According to Stillinger-Weber (force field), CdZn₄S₂Te₃ in R3m, No. 160 (-1.6% biaxial strain in the (10-10) plane) has a mean atomic volume of 25.4 A^3/atom.

Experimentally, TiAl3 (I4/mmm) has a density of 3.36 g/cm³ and a = 3.85, c = 8.59 Å (D0_22). At the PBEsol level, D022 titanium trialuminide shows a ρ_calc of 3.433 g/cm³, a mean distance to the closest neighbouring atom of 2.700 Å, a lattice parameter a of 3.818 Å, a lattice parameter c of 8.548 Å and an average nearest-neighbor distance at the 12-coordinate Al site of 2.810 Å.